the gas-phase ion-pair formation e⁻ + MoCl3(NH2) → MoCl3⁺ + NH2⁻ + e⁻
functional: CCSD(T)//ωB97X-D3(BJ)
remark: not checked against measurements
0 K thermochemical threshold energy: 11.33 eV

the gas-phase dissociative ionization e⁻ + POCl → PCl + O⁺ + 2 e⁻
functional: B2GP-PLYP-D3(BJ)//ωB97X-D3(BJ)
remark: not checked against measurements
0 K thermochemical threshold energy: 20.08 eV

gas-phase ion-pair formation e⁻ + CHCl=CHCl → CHCl⁺ + CHCl⁻ + e⁻, parent molecule: (Z)-1,2-dichloroethylene
functional: PBE0-D3(BJ)//ωB97X-D3(BJ)
remark: not checked against measurements
0 K thermochemical threshold energy: 14.50 eV

gas-phase dissociative electron attachment e⁻ + InH2(NEt2) → InH(NEt2)⁻ + H
functional: CCSD(T)//ωB97X-D3(BJ)
remark: not checked against measurements
0 K thermochemical threshold energy: 1.34 eV

the gas-phase ion-pair formation e⁻ + Si2Cl6 → Si(SiCl3)Cl2⁺ + Cl⁻ + e⁻
functional: r²SCAN-D4//ωB97X-D3(BJ)
remark: not checked against measurements
0 K thermochemical threshold energy: 8.55 eV

gas-phase electron–SbOBr2 collision process yielding the SbBr2⁺ fragment ion, a neutral O atom and 2 free electrons
functional: r²SCAN-D4//ωB97X-D3(BJ)
remark: not checked against measurements
0 K thermochemical threshold energy: 11.21 eV

the gas-phase dissociative electron attachment e⁻ + SnCl2(NMe3) → SnCl2⁻ + NMe3
functional: B2GP-PLYP-D3(BJ)//ωB97X-D3(BJ)
remark: not checked against measurements
0 K thermochemical threshold energy: -0.33 eV

gas-phase dissociative electron attachment e⁻ + Ru(CO)(NH3) → Ru(NH3)⁻ (as loosely held pieces) + CO
functional: CCSD(T)//ωB97X-D3(BJ)
remark: not checked against measurements
0 K thermochemical threshold energy: 1.96 eV

gas-phase CF3⁺ formation via e⁻ + Ga(CF3)2 → Ga(CF3) + CF3⁺ + 2e⁻
functional: ωB97M-V//ωB97X-D3(BJ)
remark: not checked against measurements
0 K thermochemical threshold energy: 10.04 eV

gas-phase dissociative ionization e⁻ + GaMeCl2 → GaCl2 + CH3⁺ + 2 e⁻
functional: PBE0-D3(BJ)//ωB97X-D3(BJ)
remark: not checked against measurements
0 K thermochemical threshold energy: 13.11 eV

gas-phase dissociative electron attachment e⁻ + TiCl(OMe) → Ti(OMe) + Cl⁻
functional: CCSD(T)//ωB97X-D3(BJ)
remark: not checked against measurements; a ground state's spin is unsure
0 K thermochemical threshold energy: 1.92 eV

gas-phase dissociative electron attachment e⁻ + ScCl2(NEtMe) → ScCl2 + NEtMe⁻
functional: PBE0-D3(BJ)//ωB97X-D3(BJ)
remark: not checked against measurements
0 K thermochemical threshold energy: 3.35 eV

gas-phase dissociative ionization e⁻ + C5F12 → n-C3F7 + C2F5⁺ + 2 e⁻, parent molecule: perfluoropentane
functional: ωB97M-V//ωB97X-D3(BJ)
0 K thermochemical threshold energy: 12.85 eV

fragmentation of an isolated PtBr(CO)2 molecule into PtBr(CO)⁻ and CO upon electron attachment
functional: B2GP-PLYP-D3(BJ)//ωB97X-D3(BJ)
remark: not checked against measurements
0 K thermochemical threshold energy: -2.68 eV

gas-phase dissociative ionization e⁻ + MoCpMe(CO)3 → MoCpMe(CO)2 + CO⁺ + 2 e⁻
functional: ωB97M-V//ωB97X-D3(BJ)
remark: not checked against measurements
0 K thermochemical threshold energy: 15.68 eV

F atom elimination from BiF5 upon gas-phase electron capture to leave the BiF4⁻ anion
functional: ωB97M-V//ωB97X-D3(BJ)
remark: not checked against measurements; unsure, as CCSD(T) disagrees
0 K thermochemical threshold energy: -2.85 eV

gas-phase EI fragmentation pathway TeO2Cl2 + e⁻ → TeOCl2 + O⁺ + 2e⁻
functional: B2GP-PLYP-D3(BJ)//ωB97X-D3(BJ)
remark: not checked against measurements
0 K thermochemical threshold energy: 15.57 eV

the gas-phase dissociative ionization e⁻ + Mo(NMe2)2 → Mo(NMe2) + NMe2⁺ + 2 e⁻
functional: B2GP-PLYP-D3(BJ)//ωB97X-D3(BJ)
remark: not checked against measurements; a ground state's spin is unsure; the ion is taken intact, though it has a lower isomer
0 K thermochemical threshold energy: 12.13 eV

the gas-phase dissociative ionization e⁻ + FeO(OH) → Fe(OH) + O⁺ + 2 e⁻
functional: CCSD(T)//ωB97X-D3(BJ)
remark: not checked against measurements; a large triples correction; a ground state's spin is unsure
0 K thermochemical threshold energy: 18.21 eV

gas-phase ion-pair formation e⁻ + Ir(C5Me5)(C2H4) → Ir(C5Me5)⁻ + C2H4⁺ + e⁻
functional: ωB97M-V//ωB97X-D3(BJ)
remark: not checked against measurements
0 K thermochemical threshold energy: 12.31 eV

the gas-phase dissociative ionization e⁻ + Htriaz → (CH3)2CHNNNH⁺ + iPr + 2 e⁻, parent molecule: 1,3-diisopropyltriazene
functional: PBE0-D3(BJ)//ωB97X-D3(BJ)
0 K thermochemical threshold energy: 10.14 eV

gas-phase ion-pair formation e⁻ + c-Si5H10 → H9Si5⁺ (SMILES [SiH]1[SiH2][SiH2][SiH2][SiH2]1) + H⁻ + e⁻, parent molecule: cyclopentasilane
functional: CCSD(T)//ωB97X-D3(BJ)
remark: not checked against measurements
0 K thermochemical threshold energy: 9.69 eV

electron-induced fragmentation of gas-phase GaI into I⁺, a neutral gallium atom and 2 outgoing electrons
functional: ωB97M-V//ωB97X-D3(BJ)
remark: not checked against measurements
0 K thermochemical threshold energy: 13.67 eV

gas-phase EI fragmentation pathway ZrOI + e⁻ → ZrO + I⁺ + 2e⁻
functional: B2GP-PLYP-D3(BJ)//ωB97X-D3(BJ)
remark: not checked against measurements; includes a large, rough spin-orbit shift; a ground state's spin is unsure
0 K thermochemical threshold energy: 13.78 eV